Compound & Theory & Work of adhesion to Al(001) by r2SCAN [J/m²] \\
\hline
MnP-type nickel monosilicide & r2SCAN meta-GGA & 2.21 \\